With HSE12s+SOC, we obtain for LaGaOSeS (space group P21/m) an energy of mixing ΔE_mix (reference states: LaGaOS2 and LaGaOSe2, both in space group Pbcm) of 8.153 meV atom⁻¹.